Simulation summary

According to r2SCAN+rVV10 with HSE06 band edges, I on Sb's site in AlSb in F-43m (remark: such peaks were too low in GaN) has an emission peak if radiative (hole capture at charge 0) of 0.95 eV.
At the DD-PBE0 on HSE06 geometries level, the C-F pair (C_O–F_O) in monoclinic zirconia in #14 (charge state 0, total spin 1/2, O sites with CN = 4 (avg. O–Zr 2.21 Å) and CN = 3 (avg. 2.09 Å), point group ≈ C1) (remark: this charge is never the stable one) shows a net spin on all the C atoms of 0.68 electrons, a net spin on all the F atoms of 0.00 electrons, a net spin on all the O atoms of 0.18 electrons and a net spin on all the Zr atoms of 0.14 electrons.
According to ωB97M-V/C-PCM//B3LYP-D4, the Si-Br cleavage reaction between the HF2⁻ anion and halogen-etched silicon in aqueous media (cluster model: Si(SiH3)3-Br) (associative pathway, 4 additional explicit waters, etchant concentration 1 mol/L) (remark: this method missed its lab check) has a Gibbs energy of the reactant complex relative to the separated reactants (25 °C) of 20.7 kJ/mol, a Gibbs energy of the intermediate relative to the separated reactants (adduct, 25 °C) of -16.1 kJ/mol and a Gibbs energy of the product complex relative to the separated reactants (25 °C) of -41.7 kJ/mol.
According to LAK on r2SCAN geometries, a Ga atom (with a share of the trapped electrons; neighbours O at 1.86, 1.91 and 1.98 Å; nearest metal In at 2.62 Å; 2.75 Å from the defect) at an O vacancy holding one H (charge -1; as H on metal; the missing O was bonded to 2 In and 1 Ga; nearest metals In at 1.9 Å, In at 2.0 Å, Ga at 2.8 Å, In at 3.4 Å and In at 3.4 Å) in non-crystalline In-Ga oxide of metal composition In:Ga = 2:1 (remark: such values missed their lab check; a learned potential made the glass; it may ionize in a larger cell; metals trap two of the electrons, and in HSE06 such forms are almost never as stable as charge +1; includes a lasting rearrangement of the glass) has a quadrupole coupling C_Q of ⁷¹Ga of 31.1 MHz and a field-gradient asymmetry η of 0.65.
At the r2SCAN meta-GGA level, an O atom (bonded to 2 In and 2 Zn; to 2 In and 1 Zn without the defect; 3.24 Å from the defect) at interstitial H (charge -1; as a hydroxyl; nearest metals Zn at 2.5 Å, Zn at 2.7 Å, In at 2.8 Å, Zn at 2.8 Å and In at 3.1 Å) in amorphous In-Zn oxide (In:Zn = 1:2) (remark: such values missed their lab check; a learned potential made the glass; it may ionize in a larger cell; metals trap two of the electrons, and in HSE06 such forms are almost never as stable as charge +1; includes a lasting rearrangement of the glass) shows a quadrupole coupling C_Q of ¹⁷O of -2.63 MHz and a field-gradient asymmetry η of 0.78.
At the rev-vdW-DF2 level, NH2* → NH* + H* over Mo(321) with a NH precoverage of 14.4 per nm² (1.11 nm² surface supercell) (remark: not checked against measurements; the search may have missed a lower arrangement of the layer) shows a reaction energy (each species adsorbed separately) of 0.10 eV.
According to binary-encounter-Bethe (BEB) theory on G0W0 levels//ωB97X-D3(BJ), gaseous GeMe2(tBu) (name: (tert-butyl)dimethylgermanium) (remark: not checked against measurements) has an electron-impact ionization rate coefficient (Maxwellian electrons, kT = 2 eV) of 9e-16 m³/s, an electron-impact ionization rate coefficient (Maxwellian electrons, kT = 3 eV) of 5.9e-15 m³/s, an electron-impact ionization rate coefficient (Maxwellian electrons, kT = 5 eV) of 3.4e-14 m³/s and an electron-impact ionization rate coefficient (Maxwellian electrons, kT = 10 eV) of 1.7e-13 m³/s.
At the BEEF-vdW on rev-vdW-DF2 geometries level, an ordered monolayer of the amine C12H27N (R-NH2 → RNH2*, R = dodecyl) on clean Re(0001) (Γ = 3.81 molecules nm⁻², 1/cell) (remark: this kind of calculation missed its lab check; such changes were mostly too negative) shows a change in work function on coating of -2.66 eV.